{"formula": "wurtzite-type GaN with magnesium substituted on 8.33% and titanium on 8.33% of the cation sites", "case": "(0001) film at -2% biaxial strain, one quasi-random Ga40Mg4Ti4N48 cell, uniform polarization reversal through the layered hexagonal structure", "xc": "r2SCAN+rVV10", "remark": "not checked against measurements", "switching barrier [meV per formula unit]": 574.2, "energy of the reversed state relative to the start, with the dopants left in place [meV per formula unit]": 3.3, "spontaneous polarization (half the charge switched along c) [μC/cm²]": 139.5}
{"formula": "SiO2(101) (α-cristobalite, single SiOH: 4.9 nm⁻²)", "case": "C atom (in a molecule with no bond to the surface; bonded to 3 H and N; one of 4 alike) of intact adsorbed Mo(NtBu)2(NMe2)2, coverage 0.61 per nm²", "xc": "HSE06 ΔSCF on r2SCAN+rVV10 geometries", "remark": "not checked against measurements", "core-level C 1s binding-energy shift (relative to C bonded to 3 H and N in gaseous Mo(NtBu)2(NMe2)2) [eV]": 0.49}
{"formula": "reaction Cu(hfac)(cod)(g) + 5/2 H2(g) + 4 O2(g) → Cu(s) + cod(g) + 5 CO2(g) + 6 HF(g)", "case": "cod: 1,5-cyclooctadiene, hfac: hexafluoroacetylacetonate", "xc": "RPBE//rev-vdW-DF2", "remark": "this method missed its lab check, putting depositions too far uphill", "electronic reaction energy [eV]": -20.39, "reaction free energy with each gas at 1 bar (200 °C) [eV]": -23.46, "reaction free energy with each gas at 1 bar (300 °C) [eV]": -24.15, "reaction free energy with each gas at 1 bar (400 °C) [eV]": -24.84}
{"formula": "TiSi", "sg": "Pnma", "case": "Li diffusing by the vacancy mechanism, on Si's site, paired with a vacancy of Si, axes b < c < a, rich limits set by the pure elements or spontaneous vacancies, ignoring other compounds", "xc": "r2SCAN meta-GGA", "remark": "this method missed its lab check; diffusion in real samples may be far faster", "activation energy of diffusion with equilibrium vacancies (Ti-rich) [eV]": 3.71, "activation energy of diffusion with equilibrium vacancies (Si-rich) [eV]": 5.32}
{"formula": "AlN (0001) face with adsorbed fluorine (F/top-layer Al atomic ratio = 0.75)", "case": "Si atom (bonded to 4 Cl, and to F of the surface) of intact adsorbed SiCl4, coverage 1.00 per nm²", "xc": "r2SCAN+rVV10", "remark": "the slab has an unscreened polarization field; at best metastable, as a reacted form is lower; a bond of the surface opens", "shortest bond length Si-Cl [Å]": 1.98, "longest bond length Si-Cl [Å]": 2.34, "bond length Si-F (to the surface) [Å]": 1.67, "height above the adsorbate-free surface's top heavy atom [Å]": 0.9}
{"formula": "non-crystalline In-Ga oxide of metal composition In:Ga = 3:1", "case": "In atom (bonded to 5 O at 2.06 to 2.18 Å), defect-free, quenched sample 8", "xc": "LAK on r2SCAN geometries", "remark": "such values missed their lab check, which had only other elements; a learned potential made the glass", "quadrupole coupling C_Q of ¹¹⁵In [MHz]": 260}
{"formula": "SiGe model cluster Si(GeH3)(SiH3)(OH)-GeH3 at the first transition state of its silicon–germanium bond cleavage by HF in aqueous medium", "case": "3 further explicit waters, etchant at 1 mol/L, associative path; at this point: Si-F forms and 2 H transfers", "xc": "ωB97M-V/SMD//B3LYP-D4", "Si-Ge Wiberg bond order (bond to the leaving group)": 0.91, "intrinsic atomic orbital charge on the central Si [e]": 0.79, "intrinsic atomic orbital charge on the leaving Ge [e]": 0.15, "Si-F Wiberg bond order (forming bond)": 0.31}
{"formula": "ordered Hf0.5Zr0.5O2", "sg": "Pc", "case": "La substitutional on Hf, polar orthorhombic phase, Hf and Zr in alternate (001) planes, charge +2, spin 3/2, about C1 symmetry, nucleus: Zr with 7 O at 2.03 to 2.28 Å, 8.26 Å from the atom with the most spin", "xc": "HSE06 hybrid DFT", "remark": "a lower, rearranged state exists; the defect's images may have set the spin's place; the isotropic part is numerically unsure by about 3 MHz; the isotropic part lacks core polarization", "isotropic ⁹¹Zr hyperfine coupling a [MHz]": -4.83}
{"formula": "short-circuited TiN(111)/Hf0.5Zr0.5O2(001)/TiN(111) capacitor with a polar Pca2_1 film and Ti-terminated electrodes", "case": "8 cation planes thick, ordered alloy, rock-salt TiN strained to fit the film, abrupt single-domain model, polarization counted from cubic fluorite, with Y in place of all the outermost cations and 1/2 O removed for each outermost cation at its top interface, polarized toward the top interface", "xc": "PBEsol on r2SCAN+rVV10 geometries", "remark": "not checked against measurements; the reference film became distorted at an interface", "shift of the top interface's electron barrier from the stoichiometric interface's [eV]": 0.13}
{"formula": "uncovered (111) face of rhodium", "case": "C atom (in C8H13Pt; bonded to 3 C and Pt) of the adsorbed product of the step Pt(MeCp)Me3 → Pt(MeCp)Me2* + Me*, coverage 1.01 per nm²", "xc": "r2SCAN+rVV10", "remark": "the product may have lower forms", "shortest bond length C-C [Å]": 1.42, "longest bond length C-C [Å]": 1.48, "bond length C-Pt [Å]": 2.38, "height above the adsorbate-free surface's top heavy atom [Å]": 4.1}
{"formula": "isolated Ti(ads) at step B (triangular microfacet) of Mg(0001)", "xc": "RPBE", "remark": "the same calculation in r2SCAN+rVV10 missed its lab check on metal adatoms; the adatom is metastable, as it's lower once it enters or rearranges the surface", "adsorption energy at the step's foot, from the free atom (negative if bound) [eV]": -2.758}
{"formula": "a-InGaZnO4 surface at a coverage of 6.9 OH/nm²", "case": "band of the bend of OH bonded to Ga and In (the higher in wavenumber of 2 such; one mode per cell) at the reacting site after the step O-ZrCl3* + H2O → O-ZrCl2(OH)* + HCl (earlier: ZrCl4 binds at O-H and loses Cl as HCl), 1.2 nm² cell", "xc": "DFT (PBEsol)", "remark": "such values missed their lab check in r2SCAN+rVV10; one small patch, and a learned potential made the glass; other bonds also changed, which the equation doesn't show; the product may have lower forms", "harmonic wavenumber [cm-1]": 1117}
{"formula": "GaN", "case": "Fe interstitial, net spin 4 μB at charge +2 and 3 μB at charge +1", "xc": "HSE06 hybrid DFT", "transition level above valence band (+2/+1) [eV]": 1.81, "transition level below conduction band (+2/+1) [eV]": 1.40}
{"formula": "β-Ga2O3", "case": "Zr–Ca defect pair (Zr_{Ga}–Ca_{Ga}), in its lowest form at each charge", "xc": "HSEsol", "remark": "not checked against measurements", "transition level above valence band (+1/0) [eV]": 0.46, "pressure coefficient of the transition level's height above the valence band (+1/0) [meV/GPa]": 12, "pressure coefficient of the transition level's depth below the conduction band (+1/0) [meV/GPa]": 33}
{"formula": "WSe2", "case": "knocked-on tungsten atom, 2H polytype, bonded to 6 Se, 150-atom cell at 0 K, at r2SCAN+rVV10's lattice, kicked along [-1 0.52 0.48 0.11], 36° from pointing at a bonded neighbour, on a line that passes 0.9 Å from the W atom 3.2 Å ahead, one trajectory after a recoil of 51.4 eV", "xc": "r2SCAN molecular dynamics", "kinetic energy of the struck atom (at 9.07 fs) [eV]": 46.56, "kinetic energy of the struck atom (at 12.32 fs) [eV]": 42.72, "kinetic energy of the struck atom (at 19.32 fs) [eV]": 33.71, "kinetic energy of the struck atom (at 27.46 fs) [eV]": 21.01, "kinetic energy of the struck atom (at 43.53 fs) [eV]": 6.63, "kinetic energy of the struck atom (at 62.25 fs) [eV]": 3.22}
{"formula": "H2O* dissociation to OH* and H* on the Mo(321) surface at a Cp precoverage of 2.4 nm⁻²", "case": "1.67 nm² cell", "xc": "RPBE//rev-vdW-DF2", "remark": "the layer has a lower arrangement that the search missed; any barrier to entering the layer is left out", "energy of the transition state relative to the gas-phase reactant [eV]": 0.40}